crystal & symmetry & system & method & remark & mean electron effective mass [electron masses] & experiment \\
\hline
Ge$_2$SnO$_4$ & Pbam & - & PBEsol & - & 0.49 & - \\
Cd$_3$HgZn$_2$S$_6$ & Cm & +2.4% uniaxial strain along [100], other dimensions held & RPBE & - & 0.14 & - \\
Hf$_2$SnTiS$_8$ & - & sheet & PBEsol & - & 0.36 & - \\
W$_2$Mo$_2$S$_5$Se$_3$ & Pm & - & PBE+D3(BJ) & - & 0.63 & - \\
Pb$_2$ZrTiO$_6$ & P4mm & - & PBEsol+U & - & 1.04 & - \\
MgHgZnTe3 & Imm2 & +1% uniaxial strain along [010] & PBEsol+U & - & 0.07 & - \\
CdHgZn$_2$S$_4$ & P3m1 & - & PBE & - & 0.10 & - \\
Pb$_2$TiSnO$_6$ & P4/mmm & - & PBEsol & - & 0.29 & - \\
Rb$_3$Au$_3$Sb$_2$ & R$\bar{3}$m & - & RPBE & doubtful & 0.39 & - \\
cubic PbHfO$_3$ & - & - & r2SCAN & - & 0.29 & - \\
Ba$_2$ZrSnO$_6$ & P4/mmm & - & PBE & - & 0.30 & - \\
Sc$_2$InGaO$_6$ & P$\bar{3}$m1 & - & PBEsol & - & 0.29 & - \\
SnSiO$_4$ & P6$_3$ & at 12 GPa & PBE & - & 0.51 & - \\
Al$_4$AsPSb$_2$ & P1 & - & LDA & - & 0.15 & - \\
tetragonal BaTiO$_3$ & P4mm & +1% uniaxial strain along [001] & vdW-DF-cx & - & 0.59 & unstrained BaTiO3 (P4mm): electron mass 6.5 m_e \\
ScAl3O6 & Cm & +2.4% biaxial strain in the (100) plane & PBEsol & - & 0.81 & - \\
cubic AlLaO3 & Pm-3m & - & r2SCAN & - & 0.56 & - \\
Hf$_3$ZrS$_8$ & Pmm2 & - & revPBE & - & 0.48 & - \\
Ba$_3$SO$_6$ & - & sheet & GLLB-SC & - & 0.61 & - \\
In$_2$Ga$_3$P$_5$ & C2 & on the lattice of In2Ga3As5 & PBE & doubtful: the gap is so narrow that the bands may be inverted & 0.02 & - \\
BaSrF$_2$Cl$_2$ & Imma & +0.5% uniaxial strain along [010] & r²SCAN+D4 & - & 0.57 & - \\
α-CsSnBr$_3$ & - & - & r2SCAN & - & 0.13 & - \\
CaPbTi$_2$O$_6$ & Pmm2 & - & revTPSS & doubtful & 0.85 & - \\
tetragonal LaOBiS$_2$ & - & +1.5% uniaxial strain along [110], other dimensions held & r²SCAN+rVV10 & - & 0.23 & - \\
Ba$_2$InTaO$_6$ & P4/mmm & - & PBEsol & doubtful & 0.45 & - \\
ZrSiO$_4$ & P2$_1$2$_1$2 & - & MS2 & - & 0.99 & - \\
SnCSi$_2$O$_8$ & Cmmm & - & PBEsol & - & 0.32 & - \\
WMoSe$_2$Te$_2$ & P$\bar{6}$m2 & - & r²SCAN+D3(BJ) & - & 0.64 & - \\
KYF$_4$ & R$\bar{3}$m & - & LDA (VWN) & - & 0.55 & - \\
Pb$_4$GeSe$_3$Te$_2$ & Cm & - & PW91 & - & 0.18 & - \\
RbAgSe & F$\bar{4}$3m & - & r2SCAN & - & 0.14 & - \\
YSc$_4$GaN$_6$ & C2 & - & PBEsol & doubtful & 0.28 & - \\